Mg2P2Se6 (space group R-3), at 300 K by r²SCAN+rVV10 => frequency below which heat is carried (50%) 46 cm-1, frequency below which heat is carried (90%) 82 cm-1
wurtzite zinc monosulfide (space group P63mc), at 300 K by r2SCAN => frequency below which heat is carried (50%) 52 cm-1, frequency below which heat is carried (90%) 104 cm-1
post-perovskite calcium ruthenium trioxide, at 300 K by r2SCAN => frequency below which heat is carried (50%) 115 cm-1, frequency below which heat is carried (90%) 285 cm-1
LaOBr (space group P4/nmm), at 300 K by r2SCAN => frequency below which heat is carried (50%) 62 cm-1, frequency below which heat is carried (90%) 329 cm-1
MgInAlO4 (space group P4122), at 600 K by r2SCAN => frequency below which heat is carried (50%) 75 cm-1, frequency below which heat is carried (90%) 219 cm-1
beta-chromium orthophosphate (space group Cmcm), at 300 K by r²SCAN+U => frequency below which heat is carried (50%) 111 cm-1, frequency below which heat is carried (90%) 257 cm-1
rhombohedral Zn4MnSe5 (space group R3m), at 300 K by r2SCAN => frequency below which heat is carried (50%) 42 cm-1, frequency below which heat is carried (90%) 96 cm-1
monoclinic lutetium molybdate (space group C2/c), at 600 K by r2SCAN => frequency below which heat is carried (50%) 56 cm-1, frequency below which heat is carried (90%) 687 cm-1
monoclinic LaAuO3 (space group P21/m), at 600 K by r2SCAN => frequency below which heat is carried (50%) 50 cm-1, frequency below which heat is carried (90%) 158 cm-1
hexagonal Mg2Co3O8 (space group P63mc), at 300 K by r²SCAN+U => frequency below which heat is carried (50%) 90 cm-1, frequency below which heat is carried (90%) 207 cm-1
cubic Bi3Al5S12 (space group Ia-3d), at 300 K by r2SCAN => frequency below which heat is carried (50%) 51 cm-1, frequency below which heat is carried (90%) 283 cm-1
cubic In3AlP4 (space group P-43m), at 300 K by r2SCAN => frequency below which heat is carried (50%) 50 cm-1, frequency below which heat is carried (90%) 75 cm-1
orthorhombic Ba2OI2 (space group Ibam), at 300 K by r²SCAN+rVV10 => frequency below which heat is carried (50%) 33 cm-1, frequency below which heat is carried (90%) 124 cm-1
monoclinic CaLaCrTiO6 (space group Pc), at 300 K by r²SCAN+U => frequency below which heat is carried (50%) 63 cm-1, frequency below which heat is carried (90%) 277 cm-1
Sr3Al2O6 (space group I4/mmm), at 600 K by r2SCAN => frequency below which heat is carried (50%) 99 cm-1, frequency below which heat is carried (90%) 442 cm-1
V7S8 (space group P-1), at 600 K by r2SCAN => frequency below which heat is carried (50%) 77 cm-1, frequency below which heat is carried (90%) 145 cm-1